Calculated properties

compound	system	functional	remark	result
a Si dangling bond (backed by two O and one Si) with added CH3 near the interface of SiO2 on Si(110)	1.4 Å into the amorphous SiO2 from interface 1	HISS	one site in one model; the site was built around H, so may be tight; a lower structure may be missing; not checked against measurements	passivation reaction energy (negative if exothermic) exchanging atoms with graphite and H2 molecules (Fermi level at mid-gap of Si) -2.21 eV; passivation reaction energy ΔE_r (products minus reactants, CH4 source, 1/2 H2 by-product, E_F at mid-gap of Si) -0.76 eV
Si dangling bond with three O back-bonds and added CH3 near the SiO2 interface on the polar faces of 4H-SiC	4.6 Å deep in amorphous SiO2 measured from interface 1, SiO2 on the (0001) Si face of 4H-SiC	HISS	one site in one model; the site was built around H, so may be tight; a lower structure may be missing; not checked against measurements	passivation reaction energy (negative if exothermic) exchanging atoms with graphite and H2 molecules (Fermi level at mid-gap of 4H-SiC) -2.39 eV; energy of passivation by CH4 with release of 1/2 H2 (exothermic if negative), Fermi level at mid-gap of 4H-SiC -0.94 eV
Si dangling bond (backed by three Si) with added CH3 near the interface of SiO2 on Si0.75Ge0.25(001) strained to Si	d_int = 0.8 Å (in Si0.75Ge0.25, from interface #2)	HISS	one site in one model; the site was built around H, so may be tight; a lower structure may be missing; its depth differs with its charge; not checked against measurements	passivation reaction energy (negative if exothermic) exchanging atoms with graphite and H2 molecules (Fermi level at mid-gap of Si0.75Ge0.25) -1.41 eV; reaction energy for defect + CH4 → passivated defect + 1/2 H2 (negative if exothermic), Fermi level at midgap of Si0.75Ge0.25 0.04 eV